formula  symmetry  case  theory  shortest F-Nb distance [Å]  shortest F-N distance [Å]  distance of F from the nearest ideal Nb site (a vacated one) [Å]
Nb2N  P-31m  F trapped at a vacancy of Nb, F next to 3 Nb and 3 N  DFT-r2SCAN  2.12  2.52  1.24